At the r2SCAN level, Co2ZnSn (Fm-3m) (+1.6% biaxial strain in the (110) plane) shows a lowest optical phonon at the zone centre (negative if imaginary) of 162.2 cm⁻¹.
At the rVV10 level, AsOF (Pna2_1) (+2% strain applied along the [001] axis) (remark: doubtful: it relaxed to a cell whose proportions differ from the given one's by over 8%; without LO-TO splitting) shows a top optical phonon of 728 cm-1.
According to PET-MAD-S 1.6 (machine-learned potential), ordered Si0.5Ge2.5P4 (Cc) has a shear modulus (Hill average) of 30.25 GPa, a Young's modulus (Hill average) of 74.88 GPa, a Poisson's ratio (Hill average) of 0.238, a longitudinal speed of sound in a polycrystal of 5.015 km/s, a transverse speed of sound in a polycrystal of 2.942 km/s and an elastic Debye temperature of 348.2 K.
According to HSE06, InGaAl2Sb2As2 (Cm) (+3.6% uniaxial strain along [010], other dimensions held) (remark: without LO-TO splitting) has a top optical phonon of 332 cm-1.
According to LDA, ordered Sn0.5Ge1.5C (Cm) has a calculated band gap of 0.00 eV.
At the MACE-MPA-0 (machine-learned potential) level, CoPtCu10 (C2/m) (at 3 GPa) shows a lowest optical phonon at the zone centre (negative if imaginary) of 85.59 cm⁻¹.
At the PBEsol level, Ir2PtNiAl2 (P4mm) shows an energy of formation of -0.54 eV/atom.
At the rVV10 level, WVS3Se (P3m1) ((0001)-plane biaxial strain: +1%) shows a volume of 19.2 Å³/atom.
According to PBEsol, Ba2ErPO6 (Fm-3m) has a lattice constant a of 7.965 Å, a density of 7.477 g/cm³, a mean distance to the nearest neighbour of 2.014 Å, a shortest distance from Ba to its first shell of neighbours of 2.826 Å and a longest distance from Ba to its first shell of neighbours of 2.826 Å.
At the PET-OMAD-S (machine-learned potential) level, TiRu2Si (Fm-3m) shows a longitudinal speed of sound in a polycrystal of 6.937 km/s, a transverse speed of sound in a polycrystal of 3.943 km/s and an elastic Debye temperature of 554.2 K.
At the PBEsol level, Sc6Os3RuAu2 (I4mm) shows a longitudinal speed of sound in a polycrystal of 4.742 km/s, a transverse speed of sound in a polycrystal of 2.527 km/s and an elastic Debye temperature of 327.9 K.
According to r2SCAN, MoAl2Cu (P4/mmm) has an energy of formation of -0.13 eV/atom.
At the MACE-MPA-0 (machine-learned potential) level, Ni4AgSb (C2/m) shows an energy of formation of 0.05 eV/atom.
According to HSE06, NbPd2Al (P4/mmm) (external pressure of 2 GPa) has a calculated band gap of 0.00 eV.
At the vdW-DF2 level, ScAl3N4 (Pm) (+3% biaxial strain in the (100) plane, other dimensions held) shows a calculated smallest direct gap of 3.169 eV.
According to r2SCAN, YP2 (P6/mmm) has a lowest optical phonon at the zone centre (negative if imaginary) of -121.8 cm⁻¹.